[DFT-PBE] ordered Mg0.5Cd0.5Se0.25Te0.75 (space group No. 38) (remark: without LO-TO splitting): maximum zone-center phonon frequency (no LO-TO splitting) = 261 cm-1
[DFT-PBE] InAlAsP (space group Pmm2) (remark: without LO-TO splitting): maximum zone-center phonon frequency (no LO-TO splitting) = 383 cm-1
[DFT (LDA)] zirconium(IV) selenide (ZrSe2) (space group No. 164), -3% [11-20] uniaxial strain (remark: without LO-TO splitting): maximum zone-center phonon frequency (no LO-TO splitting) = 257 cm-1
[PET-OMAD-S (machine-learned potential)] tungsten diarsenide (WAs2) (space group No. 139) (remark: without LO-TO splitting): maximum zone-center phonon frequency (no LO-TO splitting) = 178 cm-1